According to r2SCAN+U, CrFe2F6 (P2, #3) has a density of 4.12 g/cm³ and an energy above competing phases of 84 meV/atom.
At the DFT-r2SCAN level, LiAlSiO4 (I-4) shows a calculated least direct gap of 6.33 eV.